Simulation summary

Calculations on Sc3BO6 (space group Cmc2_1) with r2SCAN yield an electron DOS mass m_de of 6.1 mₑ, a N_c at 300 K of 3.7e+20 cm⁻³, a splitting between the lowest and second-lowest conduction bands of 0.00 eV, a hole effective mass m_p* of 1.8 mₑ, a hole DOS mass m_dh of 3.7 mₑ and a valence band effective density of states N_v at 300 K of 1.8e+20 cm⁻³.
Calculations on CdCe2N2Te2 (space group P4_2/nmc) with r2SCAN yield an electron DOS mass m_de of 20 mₑ, a N_c at 300 K of 2.3e+21 cm⁻³, a splitting between the lowest and second-lowest conduction bands of 0.00 eV, a hole effective mass m_p* of 0.59 mₑ, a hole DOS mass m_dh of 1.8 mₑ and a valence band effective density of states N_v at 300 K of 6.2e+19 cm⁻³.
With r2SCAN+U, we obtain for YTiF6 (space group Immm) an electron DOS mass m_de of 4.0 mₑ, a N_c at 300 K of 2e+20 cm⁻³, an energy distance to the next-lowest conduction band with the same spin orientation of 0.00 eV, an opposite-spin CB edge relative to the overall CB minimum of 0.62 eV, a hole effective mass m_p* of 15 mₑ and a hole DOS mass m_dh of 8.9 mₑ.
With r2SCAN+U, we obtain for YTiP2O8 (space group C2) an electron DOS mass m_de of 6.7 mₑ, a N_c at 300 K of 4.3e+20 cm⁻³, an energy distance to the next-lowest conduction band with the same spin orientation of 0.15 eV, an opposite-spin CB edge relative to the overall CB minimum of 0.62 eV, a hole effective mass m_p* of 7.2 mₑ and a hole DOS mass m_dh of 7.5 mₑ.
Calculations on CsKTlSb (space group Amm2) with r2SCAN+rVV10 yield an electron DOS mass m_de of 1.3 mₑ, a N_c at 300 K of 3.8e+19 cm⁻³, a splitting between the lowest and second-lowest conduction bands of 1.38 eV, a hole effective mass m_p* of 0.88 mₑ, a hole DOS mass m_dh of 2.1 mₑ and a valence band effective density of states N_v at 300 K of 7.4e+19 cm⁻³.
With r2SCAN+U, we obtain for Cs3MoF8 (cesium molybdenum fluoride) (space group I-42m) an electron DOS mass m_de of 2.2 mₑ, a N_c at 300 K of 8.2e+19 cm⁻³, an energy distance to the next-lowest conduction band with the same spin orientation of 0.64 eV, an opposite-spin CB edge relative to the overall CB minimum of 0.42 eV, a hole effective mass m_p* of 30 mₑ and a hole DOS mass m_dh of 15 mₑ.
With r2SCAN, we obtain for Sr9H14O2 (space group P-3) an electron DOS mass m_de of 2.5 mₑ, a N_c at 300 K of 9.9e+19 cm⁻³, a splitting between the lowest and second-lowest conduction bands of 0.14 eV, a hole effective mass m_p* of 2.9 mₑ, a hole DOS mass m_dh of 2.5 mₑ and a valence band effective density of states N_v at 300 K of 9.9e+19 cm⁻³.
With r2SCAN+rVV10, we obtain for CuBa2O2I2 (space group I4/mmm) an electron DOS mass m_de of 1.9 mₑ, a N_c at 300 K of 6.6e+19 cm⁻³, an energy distance to the next-lowest conduction band with the same spin orientation of 3.70 eV, a hole effective mass m_p* of 1.1 mₑ, a hole DOS mass m_dh of 2.3 mₑ and a valence band effective density of states N_v at 300 K of 8.9e+19 cm⁻³.
With r2SCAN, we obtain for Na2Ag2NpSe4 (sodium silver neptunium selenide) (space group C2/m) an electron DOS mass m_de of 6.8 mₑ, a N_c at 300 K of 4.4e+20 cm⁻³, an energy distance to the next-lowest conduction band with the same spin orientation of 0.01 eV, a hole effective mass m_p* of 0.90 mₑ, a hole DOS mass m_dh of 1.5 mₑ and a valence band effective density of states N_v at 300 K of 4.4e+19 cm⁻³.
Calculations on Y2O2Se (space group P-3m1) with r2SCAN yield an electron DOS mass m_de of 1.0 mₑ, a N_c at 300 K of 2.7e+19 cm⁻³, a splitting between the lowest and second-lowest conduction bands of 2.07 eV, a hole effective mass m_p* of 0.79 mₑ, a hole DOS mass m_dh of 2.1 mₑ and a valence band effective density of states N_v at 300 K of 7.7e+19 cm⁻³.
Calculations on Na4CaCl6 (space group Cmcm) with r2SCAN yield an electron DOS mass m_de of 2.2 mₑ, a N_c at 300 K of 8.4e+19 cm⁻³, a splitting between the lowest and second-lowest conduction bands of 0.00 eV, a hole effective mass m_p* of 2.9 mₑ, a hole DOS mass m_dh of 2.9 mₑ and a valence band effective density of states N_v at 300 K of 1.2e+20 cm⁻³.
Calculations on BaAmCl6 (barium americium chloride) (space group R-3) with r2SCAN+rVV10 yield an electron DOS mass m_de of 11 mₑ, a N_c at 300 K of 8.6e+20 cm⁻³, an energy distance to the next-lowest conduction band with the same spin orientation of 0.00 eV, an opposite-spin CB edge relative to the overall CB minimum of 2.18 eV, a hole effective mass m_p* of 6.3 mₑ and a hole DOS mass m_dh of 6.6 mₑ.
Calculations on NaYZnCl6 (sodium yttrium zinc chloride) (space group P-31c) with r2SCAN+rVV10 yield an electron DOS mass m_de of 1.6 mₑ, a N_c at 300 K of 5e+19 cm⁻³, a splitting between the lowest and second-lowest conduction bands of 0.00 eV, a hole effective mass m_p* of 6.4 mₑ, a hole DOS mass m_dh of 15 mₑ and a valence band effective density of states N_v at 300 K of 1.4e+21 cm⁻³.
Calculations on Hg3AsSe4Br (space group P6_3mc) with r2SCAN+rVV10 yield an electron DOS mass m_de of 0.37 mₑ, a N_c at 300 K of 5.6e+18 cm⁻³, a splitting between the lowest and second-lowest conduction bands of 0.21 eV, a hole effective mass m_p* of 1.7 mₑ, a hole DOS mass m_dh of 6.1 mₑ and a valence band effective density of states N_v at 300 K of 3.7e+20 cm⁻³.
With r2SCAN+rVV10, we obtain for C7H8FNO2S (space group P2_1/c) an electron DOS mass m_de of 2.6 mₑ, a N_c at 300 K of 1e+20 cm⁻³, a splitting between the lowest and second-lowest conduction bands of 0.04 eV, a hole effective mass m_p* of 8.7 mₑ, a hole DOS mass m_dh of 5.5 mₑ and a valence band effective density of states N_v at 300 K of 3.3e+20 cm⁻³.
Calculations on SrMgNiF6 (strontium magnesium nickel fluoride) (space group P-31c) with r2SCAN+U yield an electron DOS mass m_de of 26 mₑ, a N_c at 300 K of 3.4e+21 cm⁻³, an energy distance to the next-lowest conduction band with the same spin orientation of 0.00 eV, an opposite-spin CB edge relative to the overall CB minimum of 0.55 eV, a hole DOS mass m_dh of 30 mₑ and a valence band effective density of states N_v at 300 K of 4.1e+21 cm⁻³.